Calculated properties

Calculations on Si2H6 adsorbed on Si(100)-(2×1), with one H on each dimer atom (1.18 nm² cell) with r2SCAN+rVV10 yield a closest Si···H contact, Si of the molecule to H of the surface of 2.81 angstrom.